[DFT (r2SCAN)] MgPb3Sn2Te6 in P-1, Bi_{Te} (next to 3 Pb and 3 Sn), 1 in every 18 substituted: calculated largest E_g near the Fermi energy = 0.574 eV, calculated HOMO-LUMO gap = 0.000 eV